HfSnSe4 (space group P-3m1), +0.8% biaxial strain in the (0001) plane | PBE+D3(BJ) | strain-induced change in total energy: 1.253 meV/atom | average in-plane normal stress (+ tensile, − compressive): 1.025 GPa
AgLiS (space group Cmcm, No. 63), biaxial ε$_∥$ = -1%, (010) plane | PBE+D3(BJ) | strain-induced change in total energy: 0.553 meV/atom | average in-plane normal stress (+ tensile, − compressive): -0.458 GPa
cubic SrTiO$_3$, +0.8% strain applied along the [111] axis | PBE+U | strain-induced change in total energy: 0.666 meV/atom | uniaxial tensile stress (negative in compression): 2.121 GPa
MnO (space group R-3m), -1% uniaxial strain along [11-20] | PET-OMat-S (machine-learned potential) (remark: doubtful) | strain-induced change in total energy: 0.611 meV/atom | uniaxial tensile stress (negative in compression): -1.694 GPa
Ta3Nb2Ru5 (space group P4/mmm), -2% biaxial strain in the (110) plane | PET-MAD-S 1.6 (machine-learned potential) (remark: doubtful: it relaxed to a cell whose proportions differ from the given one's by over 8%) | strain-induced change in total energy: 9.866 meV/atom | average in-plane normal stress (+ tensile, − compressive): -5.439 GPa
Sb2Te3, sheet, +0.8% uniaxial strain along a shortest lattice vector | PET-OMat-S (machine-learned potential) | strain-induced change in total energy: 0.325 meV/atom | 2D uniaxial stress σ (positive in tension): 0.359 N/m
FeCo$_2$Pt (space group Cm, No. 8), +0.75% strain applied along the [001] axis | SevenNet-l3i5 (machine-learned potential) | strain-induced change in total energy: 0.598 meV/atom | uniaxial tensile stress (negative in compression): 2.065 GPa
CuPt-ordered InP$_{0.5}$As$_{0.5}$ (space group R3m, No. 160), -0.5% strain applied along the [0001] axis | GFN1-xTB (tight binding) | strain-induced change in total energy: 0.155 meV/atom | uniaxial tensile stress (negative in compression): -0.349 GPa
w-BN (space group P63mc), +1.5% uniaxial strain along [0001], other dimensions held | non-SCC DFTB (tight binding) | strain-induced change in total energy: 2.918 meV/atom | uniaxial tensile stress (negative in compression): 9.451 GPa
Sc$_3$Ga$_5$BAl$_3$N$_{12}$ (space group P31m, No. 157), biaxial ε$_∥$ = -2%, (10$\bar{1}$0) plane | GGA-PBEsol | strain-induced change in total energy: 9.563 meV/atom | average in-plane normal stress (+ tensile, − compressive): -6.701 GPa
Ga$_3$Al$_3$As$_5$Sb (space group P3m1, No. 156), biaxial ε$_∥$ = -1.5%, (10$\bar{1}$0) plane | GGA-PBE | strain-induced change in total energy: 4.525 meV/atom | average in-plane normal stress (+ tensile, − compressive): -1.961 GPa
rock-salt NbC (space group Fm$\bar{3}$m, No. 225), biaxial ε$_∥$ = +2.4%, (001) plane | MEAM (force field) | strain-induced change in total energy: 22.64 meV/atom | average in-plane normal stress (+ tensile, − compressive): 12.11 GPa
alpha-FeSO$_4$, +2.4% strain applied along the [100] axis | MACE-MPA-0 (machine-learned potential) | strain-induced change in total energy: 2.020 meV/atom | uniaxial tensile stress (negative in compression): 2.279 GPa
NaPt3Al (space group P6/mmm), -1% uniaxial strain along [0001] | PET-OMAD-S (machine-learned potential) | strain-induced change in total energy: 1.271 meV/atom | uniaxial tensile stress (negative in compression): -2.385 GPa
NaCl-type AgF, biaxial ε$_∥$ = +0.75%, (001) plane | PET-MAD-S 1.6 (machine-learned potential) | strain-induced change in total energy: 0.423 meV/atom | average in-plane normal stress (+ tensile, − compressive): 0.533 GPa
RbFeF4 (space group P4/mmm), +3% biaxial strain in the (001) plane | GGA-PBEsol | strain-induced change in total energy: 11.97 meV/atom | average in-plane normal stress (+ tensile, − compressive): 3.704 GPa
Be$_3$B$_2$O$_6$ (space group P4$_2$/mnm, No. 136), -2% strain applied along the [100] axis | GGA-PBEsol | strain-induced change in total energy: 1.853 meV/atom | uniaxial tensile stress (negative in compression): -4.245 GPa
ZrSi2O6 (space group C222), -3% uniaxial strain along [010] | PET-OMat-S (machine-learned potential) | strain-induced change in total energy: 3.270 meV/atom | uniaxial tensile stress (negative in compression): -1.913 GPa
K$_2$Hf$_2$O$_5$ (space group Pnna, No. 52), -2.25% (001) biaxial strain, out-of-plane dimension fixed | GGA-PBEsol (remark: doubtful) | strain-induced change in total energy: 14.35 meV/atom
Mg$_2$ZrO$_4$ (space group Imma, No. 74), +3% strain applied along the [010] axis | rigid-ion Morse (force field) | strain-induced change in total energy: 7.339 meV/atom | uniaxial tensile stress (negative in compression): 6.532 GPa
ordered Hf$_{0.5}$Ti$_{0.5}$GeO$_4$ (space group Pmm2, No. 25), +3% strain applied along the [010] axis | PBE+D3(BJ) | strain-induced change in total energy: 5.098 meV/atom | uniaxial tensile stress (negative in compression): 5.101 GPa | direction-averaged hole mass m$_h$ (harmonic mean): 3.594 mₑ
LiLu$_4$AlSe$_8$ (space group F$\bar{4}$3m, No. 216), +2.4% (110) biaxial strain, out-of-plane dimension fixed | PET-MAD-S 1.6 (machine-learned potential) | strain-induced change in total energy: 11.04 meV/atom | average in-plane normal stress (+ tensile, − compressive): 2.755 GPa
KCr$_3$O$_8$ (space group C2/m, No. 12), -1% strain applied along the [001] axis | CHGNet 0.3.0 (machine-learned potential) | strain-induced change in total energy: 0.111 meV/atom | uniaxial tensile stress (negative in compression): -0.227 GPa
IrNiSi$_2$ (space group Pmn2$_1$, No. 31), applied [100]–[001] shear of +2.25% | MACE-MPA-0 (machine-learned potential) | strain-induced change in total energy: 2.582 meV/atom | τ: 2.725 GPa
ordered MoS$_{0.5}$Se$_{1.5}$ (space group P3m1, No. 156), +2.4% strain applied along the [0001] axis | PET-OMAD-S+D3(BJ) (machine-learned potential) | strain-induced change in total energy: 2.579 meV/atom | uniaxial tensile stress (negative in compression): 1.767 GPa
CuWO$_4$ (space group P$\bar{1}$, No. 2), biaxial ε$_∥$ = +3%, (010) plane | CHGNet 0.3.0+D3(BJ) (machine-learned potential) | strain-induced change in total energy: 7.722 meV/atom | average in-plane normal stress (+ tensile, − compressive): 3.529 GPa
Mo6SbS8 (space group R-3), +4.5% biaxial strain in the (0001) plane | CHGNet 0.3.0 (machine-learned potential) | strain-induced change in total energy: 7.226 meV/atom | average in-plane normal stress (+ tensile, − compressive): 1.182 GPa
InGaO$_3$ (space group R3c, No. 161), biaxial ε$_∥$ = -3%, (0001) plane | MACE-MPA-0 (machine-learned potential) | strain-induced change in total energy: 24.36 meV/atom | average in-plane normal stress (+ tensile, − compressive): -11.74 GPa
ordered Ge$_{1.5}$Si$_{1.5}$N$_4$ (space group P$\bar{6}$, No. 174), +1% strain applied along the [0001] axis | PET-OMat-S (machine-learned potential) | strain-induced change in total energy: 1.457 meV/atom | uniaxial tensile stress (negative in compression): 4.016 GPa
ZrAsBr, 2D slab, biaxial in-plane strain ε = +2% | GGA-PBEsol | strain-induced change in total energy: 6.361 meV/atom | average in-plane stress (tensile positive): 1.221 N/m
ordered Ge$_{0.5}$Si$_{2.5}$N$_4$ (space group Pm, No. 6), biaxial ε$_∥$ = -3%, (010) plane | PET-OMAD-S (machine-learned potential) | strain-induced change in total energy: 30.76 meV/atom | average in-plane normal stress (+ tensile, − compressive): -15.52 GPa
CSi5N8 (space group I-4), -1% uniaxial strain along [001] | GGA-PBEsol | strain-induced change in total energy: 0.815 meV/atom | uniaxial tensile stress (negative in compression): -2.855 GPa